First-principles data

At the rev-vdW-DF2 level, the band of the bend of OH bonded to In (mixed with the torsion of OH bonded to Si; the higher in wavenumber of 2 such; one mode per cell) at the reacting site after the step In-O-H* + HfCl4 → In-O-HfCl3* + HCl (earlier: InMe3 binds at O-H and loses Me as CH4, then H2O replaces the grafted group's Me with OH, releasing CH4 (twice)) on α-cristobalite SiO2(101) with a single-silanol density of 4.9 nm⁻² (supercell cross-section 1.6 nm²) (remark: not checked against measurements; the product may have lower forms) shows an IR band intensity per simulation cell (electric field along the surface normal) of 24 km/mol.